Simulation summary

Compound & Symmetry & Case & Theory & Remark & ¹³⁹La isotropic hyperfine coupling constant [MHz] & Anisotropic HF constant b of ¹³⁹La (defined by A∥ = a + 2b) [MHz] \\
\hline
hexagonal La2O3 & P-3m1 & F_O–Ge_La complex, charge +1, spin 1/2, on the O site with 6 La at a mean 2.73 Å, about Cs symmetry, nucleus: La with 7 O at 2.34 to 2.69 Å, 3.47 Å from the atom with the most spin, mean of 2 alike & DD-PBE0 on HSE06 geometries & this charge is never the stable one; the isotropic part lacks core polarization & 16.2 & 0.74 \\